DFT results

[DFT-PBEsol] triclinic Zn10S6TeSe3 (space group P1, triclinic): mean distance from Te to its 4 nearest neighbours = 2.573 Å
[DFT-PBE] Pd2TeS3 (space group P21): mean distance from Te to its 4 nearest neighbours = 2.644 Å, mean distance from S to its 4 nearest neighbours = 2.575 Å
[DFT (LDA)] monoclinic CdZn5Te3Se3 (space group Cm, monoclinic): mean distance from Te to its 4 nearest neighbours = 2.585 Å
[DFT-PBEsol] orthorhombic Ag2Bi2TeSCl4 (space group Amm2, orthorhombic): mean distance from Te to its 4 nearest neighbours = 2.783 Å
[DFT-PBEsol] monoclinic Cd3Zn3Se3TeS2 (space group Cm, monoclinic): mean distance from Te to its 4 nearest neighbours = 2.680 Å, mean distance from S to its 4 nearest neighbours = 2.423 Å
[DFT-PBEsol] monoclinic Mg2Cd6Se4TeS3 (space group Cm, monoclinic): mean distance from Te to its 4 nearest neighbours = 2.746 Å, mean distance from S to its 4 nearest neighbours = 2.522 Å
[DFT-PBEsol] monoclinic CdZn5S4Te2 (space group Cm, monoclinic): mean distance from Te to its 4 nearest neighbours = 2.644 Å
[DFT-PBEsol] Zn2SeTe (space group P2): mean distance from Te to its 4 nearest neighbours = 2.641 Å